| crystal | symmetry | system | theory | bulk elastic modulus [GPa] |
|---|---|---|---|---|
| FeTi2Te4 | C2/m | - | DFT (r2SCAN) | 71 |
| Ga2AlAs2Bi | P3m1 | - | DFT (r2SCAN) | 60 |
| MoTaV4Zr2Ge4 | I4mm | at the lattice parameters of Zr2Ti4TaMoGe4 | PET-OMAD-S (machine-learned potential) | 132 |
| Sn3Y5N8 | R-3m | - | DFT-PBEsol | 141 |
| Zr2TiVS8 | P-3m1 | - | rev-vdW-DF2 | 40 |
| HgKH3 | Pm-3m | - | hybrid DFT (HSE06) | 44 |
| Ni2CoTa | I4/mmm | - | SevenNet-l3i5 (machine-learned potential) | 200 |
| CdBa2S3 | P-3m1 | - | DFT-PBEsol | 55 |
| MnAg2SiSSe3 | Cm | - | DFT-PBEsol | 62 |
| Ir4VSi5 | P3m1 | - | MACE-MPA-0 (machine-learned potential) | 176 |
| Ru5WSi4 | P4/mmm | - | DFT (r2SCAN) | 292 |
| AlHg2LiSe4 | I-4 | - | hybrid DFT (HSE06) | 44 |